Simulation summary

- C substituting for Si at the Σ3 (112)[1-10] symmetric tilt grain boundary in fluorite CoSi2, 0.96 solute atoms per nm²: r2SCAN + Landauer transport (remark: this method missed its lab check on pure metals' clean boundaries; may not be converged) specific resistance added to the clean boundary's 0.15 fΩ m², specific resistance 1.86 fΩ m², mean electron reflection probability 60.1 %, Landauer conductance per area 0.3233 ×10¹⁵ S/m²